| Formula | Space group | System | Method | Result |
|---|---|---|---|---|
| wurtzite GaAs | P6_3mc | +2.4% uniaxial strain along [0001] | MS2 | lowest Γ-point phonon frequency excluding acoustic modes (imaginary reported as negative) 58.53 1/cm |
| HfMoFe2Sb2 | R3m | - | PET-OMAD-S (machine-learned potential) | volume per atom 17.2 A^3/atom |